Simulation summary

Compound & Space group & experimental value & Method & Result \\
\hline
PbLa2MnS5 & I4/mcm & - & r2SCAN meta-GGA & mass density 5.40 g cm⁻³; cohesive energy Ec 4.89 eV per atom \\
Pb3Hf2S7 & Pnma & - & r2SCAN+rVV10 & mass density 6.75 g cm⁻³; energy relative to the most stable decomposition products 56 meV per atom; cohesive energy Ec 4.88 eV per atom \\
LaTaO4 & P21/c & - & r2SCAN meta-GGA & mass density 7.78 g cm⁻³; energy relative to the most stable decomposition products 6 meV per atom; cohesive energy Ec 7.39 eV per atom \\
tetragonal AgHg2InS4 & I-42m, tetragonal & - & r2SCAN meta-GGA & mass density 6.17 g cm⁻³; energy relative to the most stable decomposition products 17 meV per atom; cohesive energy Ec 2.64 eV per atom \\
monoclinic Cl24Ge4PdRb6 & C2/m, monoclinic & - & r2SCAN+rVV10 & mass density 2.92 g cm⁻³; cohesive energy Ec 3.15 eV per atom \\
orthorhombic palladium dioxide (PdO2) & Pnnm, orthorhombic & PdO2 (rutile, P42/mnm): density = 7.44 g/cm³ (powder, pycnometric) & r2SCAN+rVV10 & mass density 7.41 g cm⁻³; energy relative to the most stable decomposition products -34 meV per atom; cohesive energy Ec 3.89 eV per atom \\
orthorhombic AlS2SbTe & Cmc21, orthorhombic & - & optB88-vdW & mass density 4.04 g cm⁻³; energy relative to the most stable decomposition products 145 meV per atom \\
LiAuGe2Cl6 & R-3 & - & r2SCAN meta-GGA & mass density 2.83 g cm⁻³; energy relative to the most stable decomposition products 53 meV per atom; cohesive energy Ec 3.10 eV per atom \\
cubic BiSn & Fm-3m, cubic & - & r2SCAN+rVV10 & mass density 8.81 g cm⁻³; energy relative to the most stable decomposition products 68 meV per atom; cohesive energy Ec 2.94 eV per atom; N(EF) 0.45 per eV per atom \\
Li4Ag2PoTe2 & P-3m1 & - & r2SCAN+D4 & mass density 5.47 g cm⁻³ \\
rhombohedral Ac3Os & R-3, rhombohedral & - & r2SCAN meta-GGA & mass density 8.58 g cm⁻³; cohesive energy Ec 4.74 eV per atom; N(EF) 0.857 per eV per atom \\
monoclinic As2Sb5Ta10Te & Pm, monoclinic & - & r2SCAN+rVV10 & mass density 12.36 g cm⁻³; energy relative to the most stable decomposition products 8 meV per atom; cohesive energy Ec 6.22 eV per atom; N(EF) 0.37 per eV per atom \\